{"compound": "Mg2ZrCu", "space_group": "P4/mmm", "method": "DFT (r2SCAN)", "ρ [g/cm3]": 4.524, "mean nearest-neighbor separation [Å]": 2.792, "cell parameter a [Å]": 3.030, "unit cell dimension c [Å]": 8.132, "shortest Cu nearest-neighbor distance [Å]": 2.713}
{"compound": "Pb2Zn3SeTe4", "space_group": "I4mm", "method": "MACE-MPA-0 (machine-learned potential)", "E_form [eV atom⁻¹]": -0.22}